Computed values

r2SCAN meta-GGA predicts that hexagonal Al2Be3NiTi3 (space group P-62m, no. 189) has a magnetization M of 0.00 μB/atom.

r2SCAN meta-GGA gives trigonal AuNiSn2 (space group P-3m1, no. 164) a mean atomic volume of 19.5 Å³ per atom.

r²SCAN+rVV10 predicts that triclinic C4I8O4Os3 (space group P-1, no. 2) has a maximum magnetic moment on an individual atom of 1.17 μ_B, a magnetisation μ0M of 0.00 T and a ferromagnetic stabilization energy relative to the lowest competing magnetic order of -7 meV per magnetic atom.

r2SCAN meta-GGA predicts that tetragonal CuFeO6Sr2 (space group P4/mmm, no. 123) has a mean atomic volume of 11.1 Å³ per atom.

DFT (PBE) gives ScCrN2 (space group R-3m) a mean atomic volume of 9.9 Å³ per atom.

r2SCAN meta-GGA predicts that cubic AlLa2Li (space group Fm-3m, no. 225) has a mean atomic volume of 28.4 Å³ per atom.

r2SCAN meta-GGA gives monoclinic K3NiOTe (space group P2_1/m, no. 11) a theoretical direct band gap of 0.51 eV.

HSE06 hybrid DFT predicts that rhombohedral CMg4N4 (space group R-3m, no. 166) has a theoretical direct band gap of 4.10 eV.